First-principles data

## copper tin telluride (Cu$_2$SnTe$_3$) in Imm2, #44, (010) surface
r2SCAN+rVV10 results
surface formation energy: 0.44 J/m²

## ZnSnSb2 in I-42d, (100) surface
DFT (r2SCAN) results
surface formation energy: 0.57 J/m²

## Tb$_2$OSeF$_2$(10$\bar{1}$0) surface in P6$_3$/m, #176
DFT (r2SCAN) results
surface formation energy: 0.77 J/m²

## zirconium nitride (Zr$_4$N$_5$) in I4/m, #87, (100) surface
DFT (r2SCAN) results
surface formation energy: 1.47 J/m²

## Sr$_3$Ge$_2$O$_7$(11$\bar{1}$) surface in P2$_1$/c, #14
r2SCAN+rVV10 results
surface formation energy: 0.93 J/m²

## HgZn4S5 in R3m, (11-23) surface
r2SCAN+rVV10 results
surface formation energy: 0.65 J/m²

## holmium magnesium sulfide (Ho$_4$MgS$_7$) in Cm, #8, (31$\bar{1}$) surface
r2SCAN+rVV10 results
surface formation energy: 0.84 J/m²

## beta-ZrSi in Cmcm, (001) surface
DFT (r2SCAN) results
surface formation energy: 1.86 J/m²

## scheelite-type BaWO$_4$(001) surface
DFT (r2SCAN) results
surface formation energy: 0.45 J/m²

## strontium zinc tungsten oxide (Sr$_2$ZnWO$_6$) in P2$_1$/c, #14, (111) surface
DFT (r2SCAN) results
surface formation energy: 1.10 J/m²

## YMg$_4$Pd intermetallic in Cmcm, #63, (150) surface
DFT (r2SCAN) results
surface formation energy: 0.90 J/m²

## rubidium hafnium sulfide (Rb$_4$HfS$_4$) in I$\bar{4}$2m, #121, (110) surface
r2SCAN+rVV10 results
surface formation energy: 0.24 J/m²

## AgAl3P2Te2 in P-4m2, (001) surface
DFT (r2SCAN) results
surface formation energy: 0.41 J/m²

## Sc$_2$Cd$_3$In$_3$ intermetallic in Pmmm, #47, (112) surface
DFT (r2SCAN) results
surface formation energy: 0.91 J/m²

## ZnSnSbAs(10$\bar{1}$) surface in Cc, #9
r2SCAN+rVV10 results
surface formation energy: 0.66 J/m²

## CaZnBi$_2$ intermetallic in P4/nmm, #129, (201) surface
DFT (r2SCAN) results
remark: perhaps lowered by a distortion
surface formation energy: 0.42 J/m²